Computed values

| Formula | Case | Functional | Remark | Segregation energy from a substitutional site in bulk Cu (negative if bound) (most stable site) [eV] |
|---|---|---|---|---|
| Ag solute at the Σ9(221)[1-10] STGB in fcc Cu | one solute atom per 0.77 nm² | DFT-PBEsol | the same calculation in r2SCAN missed its lab check | -0.22 |